DFT results

ordered NaMgSb0.25P0.75 (Cm) | BLYP | electron effective mass 0.13 m0
ordered Ga0.75Al0.25As (P-42m), iron on the gallium site (FeGa) (site 2 of 2), (001)-oriented, in-plane biaxial strain of -1.2%, 1 of 12 sites doped | DFT-r2SCAN | ΔE_sub 1.6 eV
HfSSe (P3m1), Br substituting for S, 1 in 9 | DFT (LDA) (remark: doubtful) | net spin magnetization integrated over the cell 0.001 μ_B | largest local magnetic moment (spin contribution) 0.000 μ_B
InN, (11-20) surface plane, 9.0 Å slab | PBE+D3 | ionization potential 5.4 eV
Rh2LiSi2 (P4/mbm), neutral lithium-on-silicon antisite (LiSi), 30-atom simulation cell, with respect to the elemental phases | DFT-PBE | E_form -0.2 eV
ordered Hf0.2Zr0.8N (I4/m), (001) surface plane, 6.8 Å slab | vdW-DF-C09 | E_vac − EF 2.2 eV
Ag2CuSn (Pmmn), (100) surface, 4.7 Å film | DFT-PBE | average nearest-neighbor distance ⟨dNN⟩ 2.820 Å | slab thickness between the outermost nuclei 2.641 Å | minimum distance between any two atoms 2.812 Å
CdI2, sulfur on the iodine site (SI) in a sheet, with 4.17% sulfur and +1% equibiaxial strain in the sheet plane | DFT (LDA) | net spin magnetization integrated over the cell 1 μ_B | largest local magnetic moment (spin contribution) 0.685 μ_B
LiNaSe (F-43m), (110) surface plane, 13.8 Å slab | SCAN (remark: doubtful: it includes the strain energy of another functional's geometry) | γ_surf 0.4 J m⁻²
ordered Ge1.5Si1.5N4 (R-3m), carbon on the nitrogen site (CN) (next to 3 Ge and 1 Si), 1 out of 16 | DFT-PBE | lattice parameter a 5.694 Å | unit-cell edge length c 14.09 Å | average distance from the dopant site to its 4 nearest neighbors 1.957 Å | ΔV_atom/V_atom 1.047 %
GaTlAu (Imma) | PET-OMAD-S (machine-learned potential) | θD^el 120.7 K
ordered PbS0.75Se0.25 (R-3m), (10-10) surface plane, 6.2 Å slab | SCAN (remark: doubtful: it includes the strain energy of another functional's geometry) | γ_surf 0.5 J m⁻²